DFT results

the aqueous oxidation of the Si-Si bond of Si(OH)3-SiH3 (a cluster model of silicon) by Cl2, 3 further explicit waters, etchant at 1 mol/L, one-step oxidation; B3LYP-D4/C-PCM (remark: this method missed its lab check); increase in Gibbs energy at 25 °C across the pair of points setting the barrier in ωB97M-V 62.7 kJ mol⁻¹
bare Ru(0001), one impact of a neutral 25 eV Ar atom, incident along the normal, aimed at a point 0.1 Å from the highest Ru atom, on a line that passes 0.10 Å from Ru at the top and 1.48 Å from Ru 2.0 Å below the top, slab at 0 K, at the moment of the greatest force on the projectile; r2SCAN+rVV10 on r2SCAN geometries (remark: not checked against measurements; one trajectory, not a mean); PE vs. resting slab + distant projectile 18.62 eV
clean molybdenum (110) surface, reaction SiH2(NEt2)2 → C8H21N2Si* + H* (by C-H scission; SiH2(NEt2)2 = bis(diethylamino)silane), 1.12 nm² surface unit cell; optB88-vdW//r2SCAN+rVV10 (remark: r2SCAN+rVV10 missed its lab check on barriers); transition-state energy relative to the separated reactants -2.43 eV
amorphous In-Zn oxide (In:Zn = 1:1), Zn atom (with a share of the trapped electrons; neighbours O at 1.96, 2.07 and 2.09 Å; nearest metal In at 2.61 Å; 3.09 Å from the defect) at interstitial H (charge -1; as a hydroxyl; nearest metals In at 2.7 Å, In at 2.7 Å, In at 2.9 Å, In at 3.1 Å and Zn at 3.1 Å); r2SCAN ΔSCF (remark: not checked against measurements; a learned potential made the glass; it may ionize in a larger cell; metals trap two of the electrons, and in HSE06 such forms are almost never as stable as charge +1; includes a lasting rearrangement of the glass; without the cell's charged background, about 0.2 eV higher per unit of positive charge); Zn 2p core-level binding energy shift relative to the Zn average in the defect-free film 0.15 eV